- HfAl2F8 in C2/m: GGA-PBEsol (remark: doubtful) mean distance to the closest neighbouring atom 1.930 Å
- PbB2S4 in No. 97, fixed PbB2Se4 cell: GGA-PBEsol mean distance to the closest neighbouring atom 2.141 Å, average distance from the S site to its 2 nearest neighbors 1.965 Å
- K2NiF4-type Ca2GeO4 in I4/mmm, +1.5% biaxial strain in the (001) plane, other dimensions held: HSE06 mean distance to the closest neighbouring atom 1.999 Å, minimum first-shell coordination distance d_min of Ge 1.879 Å, d_max from Ge to its first coordination shell 1.895 Å
- Ta2MoO8 in No. 35, strained +2.25% in shear between [010] and [001]: r²SCAN (remark: doubtful: the cells may differ in a second way, such as a distortion that only some of them made, so their differences needn't come from the stated change) mean distance to the closest neighbouring atom 1.870 Å
- rock-salt niobium carbide, +1.6% (110) biaxial strain, out-of-plane dimension fixed: r²SCAN mean distance to the closest neighbouring atom 2.259 Å, minimum first-shell coordination distance d_min of Nb 2.259 Å, d_max from Nb to its first coordination shell 2.277 Å
- Au2Pt7 in P-31m, on the lattice of Ru2Pt7: r²SCAN mean distance to the closest neighbouring atom 2.743 Å, average distance from the Au site to its 12 nearest neighbors 2.767 Å
- Pd5Cu3 in No. 123, fixed Au5Cu3 cell: r²SCAN mean distance to the closest neighbouring atom 2.718 Å, average distance from the Pd site to its 12 nearest neighbors 2.809 Å
- cesium tetrafluoroantimonate(III) (CsSbF4) in No. 5, fixed CsAsF4 cell: r²SCAN mean distance to the closest neighbouring atom 2.151 Å, average distance from the Sb site to its 4 nearest neighbors 2.000 Å
- MnPd5As in P4/mmm, spins up-up-down: GGA-PBEsol mean distance to the closest neighbouring atom 2.554 Å
- VGa4 in No. 229, fixed MnGa4 cell: GGA-PBEsol mean distance to the closest neighbouring atom 2.397 Å, average distance from the V site to its 8 nearest neighbors 2.397 Å
- wurtzite CdSe in P63mc, +2.25% shear strain between [11-20] and [0001]: HSE06 mean distance to the closest neighbouring atom 2.657 Å, minimum first-shell coordination distance d_min of Cd 2.657 Å, d_max from Cd to its first coordination shell 2.665 Å
- Sc3Au2Al4 in No. 12, fixed Sc3Au2Ga4 cell: r²SCAN mean distance to the closest neighbouring atom 2.645 Å, average distance from the Al site to its 3 nearest neighbors 2.533 Å
- InGaSe3 in P63/mmc, on the lattice of InGaS3: r²SCAN mean distance to the closest neighbouring atom 2.451 Å, mean first-shell distance ⟨R⟩ for the Se site 2.538 Å
- CaMg5InGa in No. 15, fixed CaMg5AlGa cell: r²SCAN mean distance to the closest neighbouring atom 2.844 Å, average distance from the In site to its 9 nearest neighbors 2.971 Å
- Hf3NbC2Si2 in No. 156, [1-100] axis strained by +4.5%, remaining dimensions unchanged: r²SCAN mean distance to the closest neighbouring atom 2.393 Å, minimum first-shell coordination distance d_min of Si 2.718 Å, d_max from Si to its first coordination shell 2.830 Å
- Ba4AsTe3 in No. 221, fixed Ba4AsSe3 cell: r²SCAN mean distance to the closest neighbouring atom 3.326 Å, average distance from the Te site to its 6 nearest neighbors 3.326 Å